Computed values

compound  symmetry  case  method  remark  result
Ti substituting for Si at the coincidence interface of C54 TiSi2(001) with Ti-terminated TiN(111)  -  one antisite atom per 1.38 nm², matched at 7:19 surface cells, rotated by 4.2°, TiN strained by -3.1% and -3.6%, with a the shortest axis and c the longest  PBEsol  not checked against measurements; an idealized interface, with no sites tried inside the TiN; a lower, rearranged form isn't counted; the host has moments that may be an artifact; the interface was relaxed in a higher electronic state  solute segregation energy to the energetically preferred site from a substitutional site in bulk TiSi2 (negative if bound) -0.80 eV
amorphous In-Ga-Zn-O (In:Ga:Zn = 1:3:2)  -  Ga atom (bonded to 5 O; 3.46 Å from the defect) at interstitial H (charge -1; as H on metal; nearest metals Ga at 1.6 Å, Zn at 1.8 Å, Ga at 3.0 Å, Ga at 3.3 Å and Zn at 3.4 Å)  r²SCAN  such values missed their lab check; a learned potential made the glass; usually not the lowest form at this charge; the sign means little, as η is near 1  nuclear quadrupole coupling constant C_Q of ⁷¹Ga -13.2 MHz; asymmetry parameter η of the electric field gradient tensor 0.99
the gas-phase reaction Bi(NHMe)3 → BiH(NHMe)2 + HN=CH2  -  -  transition-state theory on CCSD(T)//PBE0-D3(BJ)  not checked against measurements  base-10 logarithm of the high-pressure limiting rate constant (in s⁻¹) at 200 °C -7.5; base-10 logarithm of the high-pressure limiting rate constant (in s⁻¹) at 300 °C -3.9; base-10 logarithm of the high-pressure limiting rate constant (in s⁻¹) at 400 °C -1.4
amorphous In-Ga oxide (In:Ga = 1:2)  -  O atom (bonded to 3 Ga; 2.85 Å from the defect) at an O vacancy (charge +2; the missing O was bonded to 2 In and 2 Ga; nearest metals In at 2.1 Å, Ga at 2.4 Å, Ga at 2.5 Å, In at 2.5 Å and Ga at 3.6 Å)  LAK on r2SCAN geometries  such values missed their lab check; a learned potential made the glass  ¹⁷O quadrupolar coupling constant C_Q 5.65 MHz
gas-phase reaction AlMe2(NMe2) → AlMe2 + NMe2  -  -  a collision-limit estimate on PBE0-D3(BJ)  not checked against measurements  log10 of the upper limit to the high-pressure-limit rate constant (s⁻¹) at 200 °C -21.9; log10 of the upper limit to the high-pressure-limit rate constant (s⁻¹) at 300 °C -14.7; log10 of the upper limit to the high-pressure-limit rate constant (s⁻¹) at 400 °C -9.6
dangling bond of Si3≡C• type near the Al2O3/4H-SiC(0001) interface  -  0.9 Å into the 4H-SiC from interface 2, the C face, (000-1), of 4H-SiC against Al2O3, total charge 0, reaction: C• + H2 → C-H + H  HSE06  one path at one site in one model; the released atom ends up bonded, not free; the products have a lower arrangement; this method missed its lab check  EFS relative to neutral DB + H2(g) 0.59 eV
Al(CH3CH(CH2)CH3)2(N(CH3)2) adsorbed on Al-terminated Al3Ti(110)  -  -  rev-vdW-DF2  this method missed its lab check  Ead (negative = bound) -1.87 eV; formation energy referenced to solid Al and gas-phase CH4, NH3 and H2 4.85 eV
organosilicate glass (SiCOH) with two methyl groups to three Si (modelled as Si27C18O45H54)  -  reaction Si-O + HCl → Si-Cl + H-O of one molecule with one Si-O bond, at one 1.62 Å bond picked as typical, with the attacked Si bonded to 4 O, and the leaving O to 2 Si at an angle of 139° to the bond, before the molecule comes  r2SCAN+rVV10  the glass is a bond-switching model  QTAIM charge of the attacked Si center 3.26 e; AIM charge on the departing oxygen atom -1.65 e
Ag  Fm-3m, No. 225  In_Ag–Zn_Ag defect pair, supercell of 108 sites, pair distance 3.01 Å, ideal sites 2.90 Å apart, 4 shared host neighbours  r²SCAN  this method missed its lab check on indium's pairs in Cu and Ag  binding energy (positive for attraction) -0.030 eV
bond scission in a free P(CF3) molecule yielding P and CF3  -  -  r2SCAN-D4//ωB97X-D3(BJ)  not checked against measurements  BDE at 0 K 2.55 eV
hydrogen-terminated 4H-SiC(0001) surface  -  neutral P atom on C's site, slab area 0.98 nm² per cell  r2SCAN+rVV10  a state is metallic, and so sensitive to the k-mesh; charges from the smooth valence density  Bader charge of the P atom (in the second atomic layer) -1.96 e; Bader charge of the P atom (in the fourth atomic layer) -2.04 e; Bader charge of the P atom (in the sixth atomic layer) -2.07 e
Σ19 (331)[1-10] symmetric tilt grain boundary in diamond-cubic Si  -  -  r²SCAN  from thin grains and few k-points, so it can be tenths of an eV off  highest occupied state energy referenced to the bulk valence-band maximum -0.04 eV; lowest unoccupied level measured from the bulk CBM -0.03 eV
the reaction CN* → C* + N* on Si-terminated CoSi2(111)  -  -  RPBE//rev-vdW-DF2  a much lower path may exist  activation energy from the adsorbed reactant 2.37 eV
RuI3 adsorbed on Al-terminated RuAl(100)  -  -  r2SCAN+rVV10//rev-vdW-DF2  the same calculation in rev-vdW-DF2 missed its lab check; some starts fell apart, so it may be short-lived  Ead (negative = bound) -5.28 eV; energy of formation from Ru(s), HI(g) and H2(g) -3.98 eV
OH-terminated amorphous SiO2 (4.1 OH nm⁻²)  -  reaction Mo(CO)6 → Mo(CO)5* + CO at a full inhibitor layer of HCOOH (bound by HCOOH + OH* → CHO2* + H2O; 4.1 per nm²), less one molecule per cell,, lateral cell area 1.45 nm², under 10 Pa of gas  transition-state theory on r2SCAN+rVV10  not checked against measurements; one patch of a glass that a learned potential made; the slab has a lower form; with estimated vibrations  log10 of the first-order pre-exponential factor for reaction of the adsorbed species in s⁻¹ at 250 °C 13.0; common logarithm of the forward reaction rate coefficient (per second, from the adsorbed state) at 250 °C -4.8
4H-SiC  -  C_i defect, 4H polytype, charge -1, Cs symmetry, local vibrational mode: the highest of 4, mainly a stretch of C-C  r²SCAN  -  change in harmonic wavenumber when the defect's carbon-12 atom is replaced by carbon-13 -21.6 cm^-1; Δω_harm (¹²C→¹³C, one C at 1.43 Å from defect C) -27.7 cm^-1
NiCl2 (10-14)  -  top Ni atom (originally bonded to 5 Cl), 1.44 nm^2 surface supercell  r2SCAN+rVV10  -  atomic charge of Ni from Bader analysis 1.11 e; d_min(Ni–surface) 2.30 angstrom
C  Fd-3m, No. 227  B dopant at an C lattice site, 1/2⟨110⟩{001} Lomer edge dislocation,, Burgers vector 1/2⟨110⟩, line along ⟨110⟩, glide plane (001), core structure: 5/7 ring, one defect per 10.1 Å of line  r²SCAN  the crystal between the cell's cores is strongly sheared  distance between boron and its closest atom in the bulk, charge -1 1.58 angstrom; net charge on the boron atom from Löwdin population analysis, for the bulk defect with total charge -1 -0.03 e
Ir(111)-(2×2) with 0.25 ML of O in fcc sites  -  C atom (in CO; bonded to O, and to Ir of the surface) of reacted COS (split into CO (on Ir) and S (on Ir)), surface concentration Γ = 0.98 nm⁻²  RPBE ΔSCF on r2SCAN+rVV10 geometries  its lab check passed, but had no case like this; other products may be lower  Fermi-referenced C 1s XPS binding energy calibrated to a single measured peak 285.92 eV
half-monolayer (2×1) phase of O in triply coordinated sites on Mo(110)  -  O atom (bonded to C, and to 2 Mo of the surface) of intact adsorbed CoCp(CO)2, surface concentration Γ = 0.89 nm⁻²  r2SCAN ΔSCF on r2SCAN+rVV10 geometries  its lab check passed, but had no case like this  Fermi-referenced O 1s XPS binding energy calibrated to a single measured peak 531.46 eV
Si dangling bond (three O back bonds) near the interface of SiO2 with the polar faces of 4H-SiC  -  4.6 Å into the amorphous SiO2 from interface 1, the Si face, (0001), of 4H-SiC against SiO2, total charge 0, reaction: Si• + HF → Si-F + H  r2SCAN+rVV10  one path at one site in one model; the released atom ends up bonded, not free; an end point may not be fully relaxed; the reactants have a lower arrangement; not checked against measurements  ΔE_rxn -3.30 eV
COH(ads) → CO(ads) + H(ads) on Al-terminated Al3Ta(110)  -  -  harmonic transition-state theory on optB88-vdW//rev-vdW-DF2  the same calculation in rev-vdW-DF2 missed its lab check on barriers; a lower minimum than the products' lies just after the saddle  log10(k_rev/s⁻¹) at 300 °C, per site at unit coverages 1.0
surface reaction SiF3* → SiF2* + F* on the Si-terminated IrSi(011) surface (axes b < a < c)  -  -  r2SCAN+rVV10//rev-vdW-DF2  the same calculation in rev-vdW-DF2 missed its lab check  activation energy from the adsorbed reactant 0.16 eV
reaction Rh(cyclo[CH2CHCHCHCHCH])(EtCp)* → Rh(EtCp)* + cyclo[CH2CHCHCHCHCH]* on Rh(211)  -  -  harmonic transition-state theory on optB88-vdW//rev-vdW-DF2  the same calculation in rev-vdW-DF2 missed its lab check on barriers; a bond is so stretched that an adsorbate may be little more than its pieces  log10 of the forward rate constant in s⁻¹ at 200 °C 10.2; log10 of the forward rate constant in s⁻¹ at 300 °C 10.7; log10 of the forward rate constant in s⁻¹ at 400 °C 11.0